With r2SCAN, we obtain for an O atom (bonded to 2 In and 1 Ga; 2.30 Å from the defect) at interstitial H (charge +1; as a hydroxyl; nearest metals Ga at 2.3 Å, Ga at 2.6 Å, In at 2.7 Å, Zn at 3.2 Å and In at 3.2 Å) in non-crystalline In–Ga–Zn oxide with [In]:[Ga]:[Zn] = 4:1:1 (remark: such values missed their lab check; a learned potential made the glass) a quadrupole coupling C_Q of ¹⁷O of 5.03 MHz and a field-gradient asymmetry η of 0.27.